First-principles data

With DD-PBE0 on HSE06 geometries, we obtain for Mo replacing Ga (Mo_Ga) in wurtzite GaN (charge state +1, S = 1, approximately C_3v symmetry) a N↑ − N↓ summed over all Ga atoms of 0.15 electrons, a N↑ − N↓ summed over all Mo atoms of 1.54 electrons and a N↑ − N↓ summed over all N atoms of 0.31 electrons.

Calculations on N on O's site next to Zn on Sn's site in rutile SnO2 (P42/mnm) (charge -2, spin 1/2, about C2v symmetry, nucleus: Sn with 6 O at 2.02 to 2.07 Å, 4.72 Å from the atom with the most spin) with PBEsol on HSE06 geometries yield a net unpaired spin inside the atomic Voronoi polyhedron of -0.001 electrons.

With r2SCAN meta-GGA, we obtain for a Ga atom (neighbours O at 1.83, 1.87, 1.87 and 2.29 Å; H at 1.73 Å; nearest metal Ga at 3.09 Å; 1.73 Å from the defect) at an O vacancy holding two H (charge +2; as one H on metal and a hydroxyl; the missing O was bonded to 3 Ga; nearest metals Ga at 1.9 Å, Ga at 2.0 Å, Ga at 2.4 Å, In at 3.3 Å and Ga at 3.3 Å) in amorphous oxide of In and Ga in the atomic ratio 1:1 (remark: not checked against measurements; a learned potential made the glass; without the cell's charged background, about 0.2 eV higher per unit of positive charge; with the core hole its sign may differ) an initial-state contribution to the Ga 1s binding energy shift from the average over Ga atoms in the defect-free film of 0.80 eV and a defect-induced initial-state shift in the Ga 1s binding energy of the same atom of 0.73 eV.

With r²SCAN ΔSCF on r²SCAN+rVV10 geometries, we obtain for a C atom (in C4H12HfN2; bonded to 3 H and N; C-N 1.44 Å) of the adsorbed product of the step Hf(NMe2)3* → Hf(NMe2)2* + NMe2* (earlier: Hf(NMe2)4 dissociates at its bond to NMe2) on clean TiN(100) (at a coverage of 0.86/nm²) (remark: its lab check passed, but had no case like this; the program warned about the relaxation's electronic state; the product may have lower forms; the hole is probably overscreened in this small cell) an EB(C 1s) (EF = 0, calibrated to one experimental line) of 286.40 eV.

Calculations on the reaction Al(SCH3)3* → Al vacancy + Al(SCH3)3(g) at a top Al atom (originally bonded to 3 O and 3 F) on fluorinated α-Al2O3(0001), with 15.3 F per nm² (1.37 nm² cell) with HSE06-D3(BJ)//r²SCAN+rVV10 (remark: not checked against measurements) yield an energy to desorb the etch product of 1.66 eV.

Calculations on an O vacancy near the interface of Si4O5N2 on Si(001) (4.8 Å into the amorphous Si4O5N2 from interface 2, at a site bonded to 2 Si) with TASK (remark: one site in one model; one charge is only metastable; the carrier is trapped on other atoms nearby; its rebonding leaves an atom further out short of a bond; not converged with the cell's size; the same calculation in HSE06 missed its lab check) yield a Fermi energy relative to the Si VBM at which charge states +2 and +1 are equally stable of -0.09 eV.

With ωB97X-D3(BJ), we obtain for the reaction of GeH4 with SiHCl3 to form GeH3SiCl3 and H2 in the gas phase an entropy of reaction at 298 K and 1 bar of -17.2 J/(mol K) and a vibrational zero-point term in ΔrH of -12.2 kJ/mol.

Calculations on interstitial Ir diffusion in Hf (P6_3/mmc) with RPBE on r²SCAN geometries (remark: not checked against measurements; a lower path may be missing; activation energies built on it missed their lab check) yield a barrier to long-range 3D migration of 0.24 eV.